Computed values

Zr2Co2Al (Immm)
functional: PBEsol
density of states within about 0.4 eV of the Fermi level: 0.915 states/eV per atom

VCr2AlB4 (Pmmm), substitutional W on the Cr site (W(Cr)), 1 in 8
functional: r2SCAN
density of states within about 0.4 eV of the Fermi level: 0.355 states/eV per atom

Mg2LaSi2 (I4/mmm), substitutional As on the Si site (AsSi), 10% As
functional: r2SCAN
density of states within about 0.4 eV of the Fermi level: 0.386 states/eV per atom

Ti2TaSn (P4/mmm), neutral Ti vacancy (VTi), 32-atom cell
functional: r2SCAN
density of states within about 0.4 eV of the Fermi level: 0.826 states/eV per atom

MgY2Pd3Al4 (P-4m2)
functional: PBEsol
density of states within about 0.4 eV of the Fermi level: 0.594 states/eV per atom

Sn4Ge3Si3 (Cm)
functional: PBEsol
density of states within about 0.4 eV of the Fermi level: 0.177 states/eV per atom

LaIrPdGa2 (P4/nmm), neutral Pd vacancy, 30-atom cell
functional: PBEsol
density of states within about 0.4 eV of the Fermi level: 0.674 states/eV per atom

Fe3Pd2 (P4/mmm)
functional: r2SCAN
density of states within about 0.4 eV of the Fermi level: 0.632 states/eV per atom
spin polarisation near the Fermi level: -63.19 %
largest spin moment on one atom: 3.297 μB

Ba3MgY3Se8 (R-3m), neutral Ba vacancy, 30-atom cell
functional: r2SCAN
density of states within about 0.4 eV of the Fermi level: 0.001 states/eV per atom

La2Pd5P2 (P4/mmm)
functional: rev-vdW-DF2
density of states within about 0.4 eV of the Fermi level: 0.317 states/eV per atom

SrIn6Ga2 (P4/mmm), neutral C interstitial, 36-atom cell
functional: r²SCAN+D3(BJ)
density of states within about 0.4 eV of the Fermi level: 0.394 states/eV per atom

Ta2Nb2V3C7 (R-3m), substitutional Si on the C site (Si(C)) (next to 6 V), 4.76% Si
functional: r2SCAN
density of states within about 0.4 eV of the Fermi level: 0.474 states/eV per atom

V2Au3 (P4/nmm), substitutional Pd on the Au site (Pd(Au)) (site 2 of 3), 1 in 24
functional: PBEsol
remark: not the ground state
density of states within about 0.4 eV of the Fermi level: 0.984 states/eV per atom
spin polarisation near the Fermi level: 30.56 %
net spin moment of the cell: 14.64 μB
largest spin moment on one atom: 1.533 μB

PtNiCu6 (C2/m)
functional: HSE06
density of states within about 0.4 eV of the Fermi level: 0.263 states/eV per atom

SrCa2Mg9 (R-3m), neutral Mg vacancy (site 3 of 3), 48-atom cell
functional: WC
density of states within about 0.4 eV of the Fermi level: 0.627 states/eV per atom

FePb2 (I4/mcm)
functional: PBEsol
density of states within about 0.4 eV of the Fermi level: 0.781 states/eV per atom
spin polarisation near the Fermi level: -41.04 %
largest spin moment on one atom: 2.481 μB

AgGa2Al3 (C2/m)
functional: LDA
remark: doubtful
density of states within about 0.4 eV of the Fermi level: 0.393 states/eV per atom

Pt5PdCu6 (P2/m)
functional: LDA
density of states within about 0.4 eV of the Fermi level: 1.048 states/eV per atom

V2MoSi (Ama2), neutral Si vacancy (Vac(Si)), 32-atom cell
functional: SCAN+rVV10
density of states within about 0.4 eV of the Fermi level: 0.876 states/eV per atom

TaFe (Pm-3m), neutral antisite Fe on the Ta sublattice (FeTa), 32-atom cell
functional: SOGGA
density of states within about 0.4 eV of the Fermi level: 0.825 states/eV per atom
spin polarisation near the Fermi level: 47.96 %
net spin moment of the cell: 17.47 μB
largest spin moment on one atom: 2.797 μB

AuSnSb (R3)
functional: HSE06
density of states within about 0.4 eV of the Fermi level: 0.384 states/eV per atom

La3Pt3InGaSn (Pm)
functional: BEEF-vdW
density of states within about 0.4 eV of the Fermi level: 0.609 states/eV per atom
energy of mixing from La3Pt3InSn2 and La3Pt3InGa2 in the Amm2 structure: 1.626 meV/atom

MgPd14In (P4/mmm), neutral In-on-Pd antisite (site 4 of 5), 32-atom cell
functional: rev-vdW-DF2
density of states within about 0.4 eV of the Fermi level: 1.100 states/eV per atom

Ta5WMo6 (Immm), neutral Ta vacancy (VTa) (site 1 of 3), 24-atom cell
functional: HSE06
density of states within about 0.4 eV of the Fermi level: 0.582 states/eV per atom